Computed values

r²SCAN+rVV10 gives tetrakis(ethylmethylamido)hafnium adsorbed on a full inhibitor layer of butanethiol (bound by BuSH → C4H9S* + ½ H2; 6.1 per nm²) on bare W(110) slab (surface cell area 1.48 nm²) (remark: not checked against measurements) an energy of molecular adsorption, with negative values meaning bound of -0.59 eV. transition-state theory on rev-vdW-DF2//r²SCAN+rVV10 gives tricarbonyl(cycloheptatriene)molybdenum adsorbed on a full inhibitor layer of acetic acid (bound by AcOH → C2H3O* + O* + ½ H2; 3.9 per nm²), less one molecule per cell, on bare Mo(110) slab (in-plane cell area 1.54 nm², pressure of the gas 10 Pa) (remark: not checked against measurements; with estimated vibrations) a log10 of the equilibrium fractional coverage by the intact molecule at 250 °C, ignoring reactions of -1.9. rev-vdW-DF2//r²SCAN+rVV10 predicts that the reaction C4H11O3Si* + H2 → Si(nBu)(OH)3 + H* at a full inhibitor layer of butyltrihydroxysilane (bound by Si(nBu)(OH)3 → SiC4H11O3* + ½ H2; 5.1 per nm²) on bare Ru(0001) slab (surface cell area 1.57 nm²) (remark: r2SCAN+rVV10 missed its lab check on layers' densities and losses; other bonds change too) has a final-state energy with products adsorbed, relative to reactants at infinite separation of 0.29 eV, a net reaction energy with reactants and products at infinite separation of 1.48 eV and an E_des of the gaseous product of 1.18 eV. optB88-vdW//r²SCAN+rVV10 gives an inhibitor layer of aniline (bound by aniline + OH* → C6H6N* + H2O) on OH-terminated monoclinic HfO2(-111) (2.3 terminal and 2.3 bridging OH nm⁻²) (surface cell area 1.31 nm²) (remark: r2SCAN+rVV10 missed its lab check on layers' densities and losses; the full layer is unfavourable at 200 °C and 100 Pa) a saturation coverage θ_sat (filled until no sites remain or further molecules gain over 0.5 eV less than the first) of 4.6 molecules per nm². transition-state theory on r²SCAN+rVV10 gives (cyclopentadienyl)tris(dimethylamido)hafnium adsorbed on bare Cu(100) slab (surface cell area 1.01 nm²) (remark: crowded by its periodic images; the adsorbed molecule has a nearly broken bond) an Arrhenius desorption activation energy of the intact molecule at 250 °C of 1.87 eV, a lg(A/s⁻¹) for desorption of the undissociated molecule, T = 250 °C of 19.2, a log10 k_des (k_des in s⁻¹) for desorption of the intact molecule at 150 °C of -3.1, a log10 k_des (k_des in s⁻¹) for desorption of the intact molecule at 250 °C of 1.2, a log10 k_des (k_des in s⁻¹) for desorption of the intact molecule at 350 °C of 4.1 and a log10 k_des (k_des in s⁻¹) for desorption of the intact molecule at 450 °C of 6.1. transition-state theory on rev-vdW-DF2//r²SCAN+rVV10 gives the reaction Hf(MeCp)2Me(OMe) → Hf(MeCp)2(OMe)* + Me* (opening one of the surface's Si-N bonds; Hf(MeCp)2Me(OMe) = methoxo(methyl)bis(methylcyclopentadienyl)hafnium) on non-crystalline Si3N4 with areal densities of 4.3 F and 4.3 NH per square nanometre (in-plane cell area 1.16 nm², pressure of the gas 10 Pa) (remark: this method missed its lab check on sticking probabilities; its edge-sharing tetrahedra may be unusually reactive; one patch of a glass that a learned potential made; the saddle may be that of another motion; the slab has a lower form; with estimated vibrations) a log10 of the first-order rate constant for reaction of the adsorbed species, in s⁻¹, at 250 °C of -1.0. transition-state theory on rev-vdW-DF2//r²SCAN+rVV10 gives the reaction O-H* + HfCl4 → O-HfCl3* + HCl at a full inhibitor layer of pyridine (bound by pyridine → C5H4N* + H*; 2.0 per nm²), less one molecule per cell, on amorphous MoO3 with 4.1 OH per nm² (a model of molybdenum's native oxide) (1.46 nm² cell, gas at 10 Pa) (remark: not checked against measurements; a structure isn't fully relaxed; one patch of a glass that a learned potential made; with estimated vibrations) an Arrhenius activation energy for product desorption into the gas phase at 250 °C of 0.44 eV and a common logarithm of k_des in s⁻¹ for the volatile product at 250 °C of 11.3. transition-state theory on HSE06-D3(BJ)//r²SCAN+rVV10 predicts that dimethylamine adsorbed on a full inhibitor layer of (dimethylamino)trimethylsilane (bound by SiMe3(NMe2) + H* → SiC3H9* + C2H7N; 0.7 per nm²) on methylated amorphous SiO2 with 2.8 × 10¹⁴ Si-CH3/cm² and 1.4 × 10¹⁴ OH/cm² (SiOCH model) (in-plane cell area 1.45 nm², pressure of the gas 10 Pa) (remark: r2SCAN+rVV10 missed its lab check on layers' densities and losses; one patch of a glass that a learned potential made; the slab may have a lower form) has a log10 of the equilibrium fractional coverage by the intact molecule at 250 °C, ignoring reactions of -8.4. transition-state theory on optB88-vdW//r²SCAN+rVV10 gives the reaction Ru(tmm)(CO)3 → Ru(tmm)(CO)2* + CO (Ru(tmm)(CO)3 = tricarbonyl(trimethylenemethane)ruthenium) on H-passivated 4H-SiC(0001) with one H atom per top-layer Si (in-plane cell area 0.98 nm², pressure of the gas 10 Pa) (remark: r2SCAN+rVV10 missed its lab check on sticking probabilities; on the hexagonally stacked one of this polytype's two terraces) a kB T² d ln k/dT for the reaction from the adsorbed state at 250 °C of 1.77 eV, a log10 of the first-order rate constant for reaction of the adsorbed species, in s⁻¹, at 250 °C of -3.0, a log10 of the reverse rate constant in s⁻¹ at 250 °C of 6.2 and a decadic logarithm of the reaction probability per incident molecule at 250 °C of -16.4. transition-state theory on HSE06-D3(BJ)//r²SCAN+rVV10 gives the reaction [C2H5O]* + Hf(NMe2)4 → NMe2* + [C2H5O]Hf(NMe2)3 (Hf(NMe2)4 = tetrakis(dimethylamido)hafnium) at a full inhibitor layer of ethanol (bound by EtOH + OH* → C2H5O* + H2O; 5.7 per nm²) on wurtzite-type CoO(0001) surface with a bridging OH coverage of 5.7 nm⁻² (model of the native oxide of Co) (in-plane cell area 1.40 nm², pressure of the gas 10 Pa) (remark: not checked against measurements; an unconfirmed saddle; other bonds change too; with estimated vibrations) a log10 of the net rate per site in s⁻¹ at 150 °C, for this reaction in the absence of competing ones of -23.1, a log10 of the net rate per site in s⁻¹ at 250 °C, for this reaction in the absence of competing ones of -19.8 and a log10 of the net rate per site in s⁻¹ at 350 °C, for this reaction in the absence of competing ones of -17.4. transition-state theory on HSE06-D3(BJ)//r²SCAN+rVV10 predicts that the reaction Ge-H* + MoF6 → Ge-MoF5* + HF on Si0.5Ge0.5(100)(2×1) at 1 ML H coverage (one H on each dimer atom) (in-plane cell area 1.22 nm², pressure of the gas 10 Pa) (remark: r2SCAN+rVV10 missed its lab check on sticking probabilities; a higher saddle may lie on the way; an electron probably moves on adsorption; its electronic state is in doubt; one random arrangement of the alloy; the path was followed in a higher electronic state; with estimated vibrations) has a log10 of the first-order rate constant for reaction of the adsorbed species, in s⁻¹, at 250 °C of -2.4. transition-state theory on optB88-vdW//r²SCAN+rVV10 predicts that the reaction 4 PC8H18O3* → P2C16H34O5* + PC8H19O3* + PC8H17O3* + H2O* at a full inhibitor layer of octylphosphonic acid (bound by OctPO3H2 → PC8H18O3* + ½ H2; 5.0 per nm²) on bare TiN(100) (1.78 nm² cell) (remark: r2SCAN+rVV10 missed its lab check on layers' densities and losses; a higher saddle may lie on the way; other bonds change too; the saddle may be that of another motion; with estimated vibrations) has an Arrhenius Ea of the forward reaction at 250 °C of 1.76 eV, a log10(kf/s⁻¹) at 250 °C of -3.5 and a lg(rf / s⁻¹) per site, reverse reaction excluded, T = 250 °C of -3.5. transition-state theory on rev-vdW-DF2//r²SCAN+rVV10 gives the reaction [C4H9S]* + Ru(tmm)(CO)3 → [C4H9S]Ru(tmm)(CO)2* + CO (Ru(tmm)(CO)3 = tricarbonyl(trimethylenemethane)ruthenium) at a full inhibitor layer of butanethiol (bound by BuSH → C4H9S* + H*; 2.5 per nm²), less one molecule per cell, on TiC (100), bare (in-plane cell area 1.21 nm², pressure of the gas 10 Pa) (remark: not checked against measurements; with estimated vibrations) a kB T² d ln k/dT for the reaction from the adsorbed state at 250 °C of 1.81 eV, a log10 of the first-order rate constant for reaction of the adsorbed species, in s⁻¹, at 250 °C of -4.3, a log10 of the reverse rate constant in s⁻¹ at 250 °C of 9.2, an Arrhenius activation energy for product desorption into the gas phase at 250 °C of 0.73 eV, a common logarithm of k_des in s⁻¹ for the volatile product at 250 °C of 9.3 and a decadic logarithm of the reaction probability per incident molecule at 250 °C of -11.7. RPBE//r²SCAN+rVV10 gives the reaction MoF6 → MoF5* + F* on NiAl (110), bare (surface cell area 0.92 nm²) (remark: not checked against measurements; other bonds change too) a reaction energy from the separated reactants to the adsorbed products, with the surface annealed of -1.71 eV. transition-state theory on HSE06-D3(BJ)//r²SCAN+rVV10 gives the reaction Mo(C6H6)2 → Mo(C6H6)* + C6H6 on amorphous TiO2 with 4.1 OH/nm² (in-plane cell area 1.46 nm², pressure of the gas 10 Pa) (remark: r2SCAN+rVV10 missed its lab check on sticking probabilities; a lower path may exist; a spin crossing wasn't calculated; a structure isn't fully relaxed; one patch of a glass that a learned potential made; the saddle covers only part of the step; the saddle may be that of another motion) a decadic logarithm of the reaction probability per incident molecule at 250 °C of -1.0. r²SCAN+rVV10 predicts that methoxo(methyl)bis(methylcyclopentadienyl)hafnium adsorbed on bare Pt(111) slab (surface cell area 1.07 nm²) (remark: its electronic state is in doubt) has a supercell dipole moment change due to adsorption, positive when the positive end points to the vacuum of 1.34 e Å, an adsorption-induced work function change of -2.30 eV, a zero-point energy correction to the adsorption energy of 0.02 eV and an entropy change upon adsorption within the harmonic approximation, T = 250 °C, p = 1 bar of -216 J/(mol K). optB88-vdW//r²SCAN+rVV10 gives the reaction N-H* + Hf(NMe2)4 → N-Hf(NMe2)3* + HNMe2 (Hf(NMe2)4 = tetrakis(dimethylamido)hafnium) on θ-TaN(0001), with a full layer of NH in the places of the next N (0.89 nm² cell) (remark: r2SCAN+rVV10 missed its lab check on barriers; crowded by its periodic images; its electronic state is in doubt) an energy of the transition state with respect to the separated reactants of -0.12 eV. HSE06-D3(BJ)//r²SCAN+rVV10 predicts that the reaction Cl* + MoOCl4 → MoOCl5* (bound by one of its O in the place of that Cl) on dimerized Si(100)-(2×1) surface saturated with one Cl atom per dimer atom (surface cell area 1.18 nm²) (remark: r2SCAN+rVV10 missed its lab check on barriers) has an activation barrier relative to the adsorbed state of 1.17 eV and an energy of the transition state with respect to the separated reactants of 0.60 eV. transition-state theory on r²SCAN+rVV10 (no better than guessing on published processes) gives the initial uptake of dimethylbis(methylcyclopentadienyl)hafnium with no inhibitor on bare Cu(111) versus amorphous HfO2 with 6.7 OH per nm² (precursor at 10 Pa) (remark: this method missed its lab check on sticking probabilities; first steps on ideal surfaces, not a film's selectivity; one patch of a glass that a learned potential made; the limits are for a further step that takes 1 s or no time; this approach missed its lab check on selectivity; uptake on Cu(111) may be too high; uptake on HfO2 is rough) a lower limit of the common logarithm of the Cu(111)-to-HfO2 uptake-rate ratio at 150 °C of -4.6, a lower limit of the common logarithm of the Cu(111)-to-HfO2 uptake-rate ratio at 250 °C of -2.0, a lower limit of the common logarithm of the Cu(111)-to-HfO2 uptake-rate ratio at 350 °C of -1.3, an upper bound on log10 of the uptake-rate ratio, Cu(111) to HfO2, at 150 °C of 1.5, an upper bound on log10 of the uptake-rate ratio, Cu(111) to HfO2, at 250 °C of 0.4 and an upper bound on log10 of the uptake-rate ratio, Cu(111) to HfO2, at 350 °C of 0.5. RPBE//r²SCAN+rVV10 gives the reaction Mo(NMe2)3* + H2 → MoH(NMe2)2* + HNMe2 on disordered RuO2 layer on Ru(0001), with 3.8 OH per nm² (a model of ruthenium's native oxide), carrying the product of O-H* + Mo(NMe2)4 → O-Mo(NMe2)3* + HNMe2 (surface cell area 1.57 nm²) (remark: not checked against measurements; its electronic state is in doubt; one patch of a glass that a learned potential made; the precursor's own reaction is doubtful) an activation barrier relative to the adsorbed state of 2.08 eV, an energy of the transition state with respect to the separated reactants of 2.05 eV, a final-state energy with products adsorbed, relative to reactants at infinite separation of 0.33 eV, a net reaction energy with reactants and products at infinite separation of 0.12 eV and an E_des of the gaseous product of -0.21 eV. transition-state theory on ωB97M-V//r²SCAN+rVV10 gives the reaction MoOF3* + H2 → MoHF3(OH)* on hydroxylated m-ZrO2(-111) at a bridging OH density of 4.5 per nm², functionalised by O-H* + MoOF4 → O-MoOF3* + HF (in-plane cell area 1.33 nm², pressure of the gas 10 Pa) (remark: not checked against measurements; includes a rearrangement of the surface; the product can fall back, so it assumes a further step that takes 1 s; with estimated vibrations) a log10 of the net rate per site in s⁻¹ at 150 °C, for this reaction in the absence of competing ones of -14.4, a log10 of the net rate per site in s⁻¹ at 250 °C, for this reaction in the absence of competing ones of -11.7, a log10 of the net rate per site in s⁻¹ at 350 °C, for this reaction in the absence of competing ones of -11.6 and a log10 of the net rate per site in s⁻¹ at 450 °C, for this reaction in the absence of competing ones of -11.6. r²SCAN+rVV10 predicts that the reaction C2H5O* + H2O → EtOH + OH* at a full inhibitor layer of ethanol (bound by EtOH → C2H5O* + H*; 5.1 per nm²) on clean (001) surface of C54-type TiSi2 (surface cell area 1.57 nm²) (remark: the reference surface relaxed to a lower form; the saddle may be that of another motion; the slab has a lower form; the surface rearranged as it relaxed) has a dTS(H–O) of the bond formed in the reaction of 1.77 Å, a dTS(O–H) of the bond cleaved in the reaction of 0.98 Å, a dTS(O–Ti) of the bond cleaved in the reaction of 1.85 Å, a lower bound on the magnitude of the imaginary vibrational frequency at the transition state of 53 cm⁻¹ and a ZPE(TS) − ZPE(separated reactants) of 0.08 eV.